With r2SCAN, we obtain for GaSb (space group F-43m) (in biaxial tension in (110), equal strains in the plane, free along its normal) a volumetric strain under a biaxial strain of 12% of 20.7 %, a volumetric strain under a biaxial strain of 14% of 24.3 %, a volumetric strain under a biaxial strain of 16% of 27.8 % and a volumetric strain under a biaxial strain of 18% of 31.1 %.

Calculations on ZrN (space group Fm-3m) (in shear on (110) along [001], other stresses relaxed) with r2SCAN (remark: past the first instability in r2SCAN) yield a relative volume change at 35% shear strain of 0.5 %, a relative volume change at 38.5% shear strain of 1.0 %, a relative volume change at 42% shear strain of 1.6 % and a relative volume change at 43.8% shear strain of 2.1 %.

With r2SCAN, we obtain for an ordered alloy formed by replacing 1 out of every 16 Ru atoms with Co in elemental ruthenium (space group P6$_3$/mmc) (charge-neutral Ru$_{15}$Co cell with P$\bar{6}$m2 symmetry, under [0001] uniaxial tensile stress, remaining stresses zero) a volume change at 1% tensile strain of 0.5 %, a volume change at 2.5% tensile strain of 1.4 %, a volume change at 5% tensile strain of 3.0 %, a volume change at 7.5% tensile strain of 4.6 %, a volume change at 8.8% tensile strain of 5.5 % and a volume change at 9.3% tensile strain of 5.8 %.